* BN in F-43m, interstitial H next to interstitial H, charge +1, spin 1/2, about C3v symmetry, nucleus: B with 2 H at 1.31 to 1.42 Å and 3 N at 1.50 to 1.51 Å, 1.31 Å from the atom with the most spin: HSE06 (remark: this charge is never the stable one; in a test radical the isotropic part was over 25% off the all-electron value) smallest-magnitude principal value of the ¹¹B hyperfine tensor 13.8 MHz, boron-11 HFC principal value (second largest in magnitude) 13.8 MHz, ¹¹B principal hyperfine component Azz (largest in magnitude) 92.1 MHz, core-polarization correction to the ¹¹B Fermi-contact hyperfine coupling -30.1 MHz